Q: What does PBEsol give for a (110) slab of LaSb (lanthanum monoantimonide) (about 15 Å thick, with Y for the outermost La)?
A: The work function φ is 3.91 eV.

Task: estimate the HSE06 result for neutral Ga_Sb (site 3 of 6) in ordered In0.375Ga0.625P0.25Sb0.75 (space group Pmm2) (32-atom cell).
Answer: calculated gap between the highest occupied and lowest unoccupied levels 0.000 eV

Task: estimate the PBEsol result for the (100) surface of ZrMoO4 (space group Cmmm) (10.0 Å film).
Answer: magnetic moment per atom 0.33 μB per atom

Task: estimate the rVV10 result for As substituting for Mo in 3R-MoS2 (space group R3m) (1 in 16).
Answer: ΔE_sub 5.02 eV

Task: estimate the r2SCAN+D3(BJ) result for a (10-10)-oriented surface of scandium silver aluminum germanide Sc3AgAl3Ge2 (space group P-62m) (11.7 Å film).
Answer: γ_surf 1.44 J/m2

Q: What does LDA give for the V-Co-Rh compound V6CoRh (space group Pm-3) (remark: doubtful: it includes the strain energy of another functional's geometry)?
A: The E_f is -0.26 eV atom⁻¹.

Q: What does HSE12s give for the scandium tin sulfide Sc3SnS2 (space group C2/m)?
A: The electronic density of states near the Fermi level (within about 0.4 eV) is 0.478 states/eV per atom.

Task: estimate the r2SCAN result for Si_As (site 1 of 4) in hafnium nickel arsenide Hf3Ni4As4 (space group P1) (1 in 12).
Answer: ΔE_sub 0.44 eV

Q: What does PBEsol give for the vanadium nickel antimonide VNi12Sb3 (space group P4/mmm)?
A: The elastic stiffness coefficient c33 is 274.5 GPa, the elastic stiffness coefficient c44 is 83.86 GPa and the Poisson's ratio (Voigt–Reuss–Hill average) is 0.330.

Q: What does evGW0@r2SCAN give for wurtzite-stannite copper cadmium tin sulphide?
A: The calculated gap between the highest occupied and lowest unoccupied levels is 0.318 eV.

Q: What does r2SCAN-L give for Pb_Sn in Hf-Zr-Sn compound HfZrSn (space group P4/nmm) (1 in 8) (remark: doubtful: it includes the strain energy of another functional's geometry)?
A: The ΔE_sub is 0.79 eV.

Q: What does r2SCAN give for a (11-20)-oriented surface of zirconium niobium nitride ZrNb3N4 (space group P-6m2) (4.5 Å film)?
A: The electronic density of states near the Fermi level (within about 0.2 eV) is 0.679 states/eV per atom.

Q: What does r2SCAN give for a (0001)-oriented surface of Ag-Cu compound AgCu8 (space group R-3) (12.5 Å film)?
A: The γ_surf is 1.63 J/m2.

Q: What does HSE06 give for the (11-20) surface of CsNiBr3 (space group P63/mmc) (14.8 Å film)?
A: The γ_surf is 0.14 J/m2.

Q: What does HSE06 give for Mg8Ta3NbO18 (space group P3)?
A: The excess enthalpy over a mechanical mixture of P-3c1 Mg4Ta2O9 and P-3c1 Mg4Nb2O9 is -0.153 meV per atom.

Q: What does HSE12s give for Mo_Au in A15 Nb3Au (1 in 8)?
A: The electronic density of states near the Fermi level (within about 0.4 eV) is 0.922 states/eV per atom.

Q: What does r2SCAN+SOC give for a (110)-oriented surface of PtGe2 (platinum digermanide) (space group Fm-3m) (10.6 Å film)?
A: The electronic density of states near the Fermi level (within about 0.2 eV) is 0.317 states/eV per atom.

Task: estimate the PBEsol result for neutral v_In (site 2 of 4) in Eu-Ag-In compound EuAg4In8 (space group C2/m) (26-atom cell).
Answer: electronic density of states near the Fermi level (within about 0.4 eV) 0.679 states/eV per atom, spin polarization around the Fermi energy 48.83 %, total spin moment per cell 14.01 Bohr magnetons and highest spin moment of any atom 6.878 Bohr magnetons

Q: What does HSE06 give for the (110) surface of Fr3FeF6 (space group Fm-3m) (6.8 Å film)?
A: The magnetic moment per atom is 0.50 μB per atom.

Task: estimate the PBEsol result for a (11-20) slab of Fe-Co compound Fe6Co (about 10 Å thick ({321} on the underlying cubic axes), with Ru for the outermost Fe).
Answer: work function φ 4.81 eV

Task: estimate the PBEsol result for a (100) slab of strontium iridium nickel antimonide SrIrNiSb2 (about 11 Å thick (on the ordered crystal's own axes), with Co for the outermost Ir).
Answer: electronic density of states near the Fermi level (within about 0.2 eV) 0.740 states/eV per atom, spin polarization around the Fermi energy -13.53 % and highest spin moment of any atom 0.610 Bohr magnetons

Q: What does HSE06 give for neutral Mn_In in Mn-Cu-In compound MnCu4In (space group P6_3mc) (36-atom cell)?
A: The electronic density of states near the Fermi level (within about 0.4 eV) is 0.248 states/eV per atom, the spin polarization around the Fermi energy is 7.17 %, the total spin moment per cell is 30.86 Bohr magnetons and the highest spin moment of any atom is 4.505 Bohr magnetons.

Q: What does SCAN+rVV10 give for neutral v_Mg in magnesium aluminum niobium oxide Mg4AlNbO8 (space group F-43m) (56-atom cell, from the pure elements) (remark: doubtful: it includes the strain energy of another functional's geometry)?
A: The formation enthalpy is 8.74 eV.

Q: What does r2SCAN+rVV10 give for Sn_Cu in chalcopyrite CuBSe2 (1 in 8)?
A: The calculated largest eigenvalue gap in the neighborhood of the Fermi level is 0.389 eV and the calculated gap between the highest occupied and lowest unoccupied levels is 0.000 eV.

Q: What does HSE06 give for Ga1 S3 Se4 Y8 (space group R-3m)?
A: The elastic stiffness coefficient c33 is 129.4 GPa, the elastic stiffness coefficient c44 is 69.00 GPa and the Poisson's ratio (Voigt–Reuss–Hill average) is 0.238.

Q: What does MACE-MPA-0 (machine-learned potential) give for Cr_Mo in zirconium tungsten molybdenum sulfide ZrWMo2S8 (space group P-6m2) (1 in 6) (remark: doubtful: it includes the strain energy of another functional's geometry)?
A: The ΔE_sub is 1.22 eV.

Task: estimate the HSE06 result for a (100)-oriented surface of Pd-In compound PdIn (space group C2/m) (12.2 Å film).
Answer: calculated electronic band gap 0.00 eV
In the lab, bulk PdIn (B2, Pm-3m) shows a band gap of 0 eV (a metal, no gap).

Q: What does LAK give for the strontium gold phosphide SrAuP (space group Pmmm) (remark: doubtful: it includes the strain energy of another functional's geometry)?
A: The E_f is -0.87 eV atom⁻¹.

Task: estimate the SCAN result for Sb_Sn in Ge5 Si5 Sn2 (space group P-4m2) (1 in 4) (remark: doubtful: it includes the strain energy of another functional's geometry).
Answer: ΔE_sub 0.76 eV

Q: What does HSE06 give for a (110)-oriented surface of Au-Ag compound Au8Ag (space group I4/mmm) (6.1 Å film) (remark: doubtful: it includes the strain energy of another functional's geometry)?
A: The γ_surf is 0.95 J/m2.

Task: estimate the HSE06 result for neutral Cd_Te (next to 4 Cd) in magnesium cadmium telluride MgCd5Te6 (space group P2) (24-atom cell, from the pure elements) (remark: doubtful: it includes the strain energy of another functional's geometry).
Answer: formation enthalpy 3.36 eV

Task: estimate the r2SCAN result for a (10-10)-oriented surface of magnesium yttrium nitride MgY3N (space group R-3c) (7.9 Å film).
Answer: electronic density of states near the Fermi level (within about 0.2 eV) 0.824 states/eV per atom